rev-vdW-DF2//r2SCAN+rVV10 gives the etch step Cl(g) → Cl (on the site's own Si), with the surface's Si-Si (the named bond) parted (the first reaction of Cl• near the Si-Si back bond of (*Si)2SiCl2; once the site has reacted with 1 HCl) on Si(111), with one H on each top Si atom (1.15 nm² cell) (remark: r2SCAN+rVV10 missed its lab check on barriers; a barrierless path may exist; a structure isn't fully relaxed; another bond may react more easily; its electronic state is in doubt; semilocal DFT tends to lower or remove radicals' barriers; the etchant has already bound at the start; the path was followed in a higher electronic state; the saddle may be that of another motion) a barrier height measured from the initial state of the reaction path of 0.19 eV. r2SCAN+rVV10 predicts that the reaction O-H* + GaMe3 → O-GaMe2* + CH4 (first ligand exchange) on α-cristobalite SiO2(101) surface with a single-silanol density of 4.9 nm⁻² (in-plane supercell area 1.63 nm²) (remark: this method missed its lab check on barriers) has an Ea (relative to the adsorbed state) of 0.72 eV, an apparent barrier referenced to separated reactants of -0.09 eV, a barrier for the back reaction of the adsorbed products of 1.58 eV and an overall energy barrier including desorption (largest rise from any state to a later one) of 0.72 eV.